Relaxed structures from a DFT study of CH adsorbed on Al/Co-terminated CoAl(110) precovered with 4.4 CO per nm²

They can include metastable forms and reference structures, such as a clean host or a free molecule. Learned potentials proposed many of the starting structures, and made any amorphous part.

A slab (Al32C5Co32HO4), relaxed in rev-vdW-DF2 with the first 32 atoms held:
74
Lattice="9.8332 0 0 -3.2777 9.2708 0 0 0 22.5" pbc="T T F"
Al 0 0 6
Co 2.458 0 6
Al 4.917 0 6
Co 7.375 0 6
Co -0.819 2.318 6
Al 1.639 2.318 6
Co 4.097 2.318 6
Al 6.555 2.318 6
Al -1.639 4.635 6
Co 0.819 4.635 6
Al 3.278 4.635 6
Co 5.736 4.635 6
Co -2.458 6.953 6
Al 0 6.953 6
Co 2.458 6.953 6
Al 4.917 6.953 6
Co 0.819 1.159 8.007
Al 3.278 1.159 8.007
Co 5.736 1.159 8.007
Al 8.194 1.159 8.007
Al 0 3.477 8.007
Co 2.458 3.477 8.007
Al 4.917 3.477 8.007
Co 7.375 3.477 8.007
Co -0.819 5.794 8.007
Al 1.639 5.794 8.007
Co 4.097 5.794 8.007
Al 6.555 5.794 8.007
Al -1.639 8.112 8.007
Co 0.819 8.112 8.007
Al 3.278 8.112 8.007
Co 5.736 8.112 8.007
Co 7.354 0.022 10.018
Al 1.636 2.304 9.971
Co 4.104 2.308 10.021
Al 6.556 2.324 10.024
Co 9.002 2.329 10.031
Al -1.634 4.649 10.002
Co 0.834 4.62 9.997
Al 3.285 4.636 10.009
Co 5.736 4.643 10.035
Al -0.004 6.942 9.999
Co 2.459 6.947 10.037
Co -2.457 6.961 9.987
Al 4.92 6.969 10.015
Co -0.813 9.256 10.029
Al 1.639 9.266 10.019
Al 6.543 9.267 9.993
Co -0.81 5.807 11.922
Co 5.748 8.15 11.935
Co 0.862 1.222 12.006
Co 2.399 3.362 11.981
Al 4.89 3.482 12.045
Al 6.561 5.843 12.045
Al 3.304 1.117 12.082
Co 5.733 1.167 12.086
Al 8.231 1.157 12.106
Al -0.015 3.506 12.087
Co 7.395 3.526 12.078
Al 1.65 5.735 12.051
Co 4.103 5.804 12.091
Co 0.794 8.05 12.072
Al -1.68 8.138 12.096
Al 3.296 8.12 12.053
C 1.659 2.283 13.265
C 5.709 1.171 13.829
C 7.511 3.758 13.796
C 4.147 5.859 13.825
C 0.637 7.787 13.781
H 1.639 2.272 14.365
O 7.582 3.891 14.948
O 0.55 7.64 14.931
O 5.681 1.174 14.988
O 4.169 5.885 14.985

A slab (Al32C5Co32HO4), relaxed in rev-vdW-DF2 with the first 32 atoms held:
74
Lattice="9.8332 0 0 -3.2777 9.2708 0 0 0 22.5" pbc="T T F"
Al 0 0 6
Co 2.458 0 6
Al 4.917 0 6
Co 7.375 0 6
Co -0.819 2.318 6
Al 1.639 2.318 6
Co 4.097 2.318 6
Al 6.555 2.318 6
Al -1.639 4.635 6
Co 0.819 4.635 6
Al 3.278 4.635 6
Co 5.736 4.635 6
Co -2.458 6.953 6
Al 0 6.953 6
Co 2.458 6.953 6
Al 4.917 6.953 6
Co 0.819 1.159 8.007
Al 3.278 1.159 8.007
Co 5.736 1.159 8.007
Al 8.194 1.159 8.007
Al 0 3.477 8.007
Co 2.458 3.477 8.007
Al 4.917 3.477 8.007
Co 7.375 3.477 8.007
Co -0.819 5.794 8.007
Al 1.639 5.794 8.007
Co 4.097 5.794 8.007
Al 6.555 5.794 8.007
Al -1.639 8.112 8.007
Co 0.819 8.112 8.007
Al 3.278 8.112 8.007
Co 5.736 8.112 8.007
Co 7.377 0.009 10.032
Al 9.831 0.001 10.003
Co -0.797 2.314 10
Al 1.643 2.315 9.966
Co 4.109 2.31 10.025
Al 6.567 2.335 10.009
Co 0.831 4.616 10
Al 3.276 4.638 10.002
Al 8.189 4.639 10.005
Co 5.708 4.658 10.016
Al -0.013 6.936 10.009
Co 2.451 6.948 10.032
Al 4.911 6.957 10.032
Co 7.344 6.972 10.017
Co -0.808 9.262 10.025
Al 1.643 9.268 10.02
Co 7.384 3.507 11.927
Co -0.846 5.775 11.927
Al 8.232 1.212 12.047
Co 0.9 1.252 11.978
Co 2.397 3.37 11.978
Al 4.919 3.486 12.048
Al 1.601 5.741 12.047
Al -1.647 8.106 12.049
Al 3.275 8.114 12.042
Al 3.327 1.125 12.096
Co 5.766 1.185 12.077
Co 4.056 5.772 12.09
Al 6.568 5.785 12.126
Co 0.805 8.075 12.077
Co 5.743 8.158 12.09
Al -0.058 3.518 12.2
C 1.717 2.263 13.27
C 5.899 1.337 13.803
C 3.928 5.658 13.821
C 0.712 7.899 13.803
C 5.8 8.317 13.822
H 1.72 2.262 14.372
O 5.97 1.415 14.96
O 3.846 5.593 14.977
O 0.665 7.807 14.96
O 5.828 8.415 14.978

A slab (Al32C5Co32HO4), relaxed in rev-vdW-DF2 with the first 32 atoms held:
74
Lattice="9.8332 0 0 -3.2777 9.2708 0 0 0 22.5" pbc="T T F"
Al 0 0 6
Co 2.458 0 6
Al 4.917 0 6
Co 7.375 0 6
Co -0.819 2.318 6
Al 1.639 2.318 6
Co 4.097 2.318 6
Al 6.555 2.318 6
Al -1.639 4.635 6
Co 0.819 4.635 6
Al 3.278 4.635 6
Co 5.736 4.635 6
Co -2.458 6.953 6
Al 0 6.953 6
Co 2.458 6.953 6
Al 4.917 6.953 6
Co 0.819 1.159 8.007
Al 3.278 1.159 8.007
Co 5.736 1.159 8.007
Al 8.194 1.159 8.007
Al 0 3.477 8.007
Co 2.458 3.477 8.007
Al 4.917 3.477 8.007
Co 7.375 3.477 8.007
Co -0.819 5.794 8.007
Al 1.639 5.794 8.007
Co 4.097 5.794 8.007
Al 6.555 5.794 8.007
Al -1.639 8.112 8.007
Co 0.819 8.112 8.007
Al 3.278 8.112 8.007
Co 5.736 8.112 8.007
Co 2.454 0.009 10.027
Al 4.918 0.001 9.965
Co 7.361 0.004 9.997
Al 1.638 2.328 10.014
Co 4.106 2.306 9.997
Al 6.555 2.317 10.004
Co 9.007 2.319 10.038
Al -1.637 4.637 10.027
Al 3.276 4.631 10.009
Co 5.74 4.629 10.038
Co 0.8 4.655 10.01
Co -2.433 6.941 10.01
Al 0 6.952 10.002
Co 2.469 6.952 10.027
Al 4.927 6.955 10.014
Al 6.552 9.267 10.009
Co 2.456 3.489 11.925
Co 5.749 8.113 11.925
Co 5.665 1.057 11.987
Co 0.887 8.207 11.977
Al 8.171 1.126 12.055
Co 0.808 1.16 12.096
Al 3.241 1.206 12.112
Al 4.895 3.442 12.054
Co 7.354 3.446 12.079
Al 0.01 3.487 12.057
Co -0.792 5.832 12.102
Al 1.649 5.804 12.052
Co 4.103 5.782 12.096
Al 6.563 5.807 12.058
Al -1.632 8.124 12.053
Al 3.335 8.091 12.113
C 1.63 9.257 13.272
C 0.753 1.146 13.827
C 7.267 3.319 13.81
C 4.112 5.713 13.826
C -0.682 5.977 13.834
H 1.629 9.255 14.373
O 0.723 1.138 14.988
O 7.219 3.248 14.968
O 4.12 5.673 14.987
O -0.612 6.068 14.988
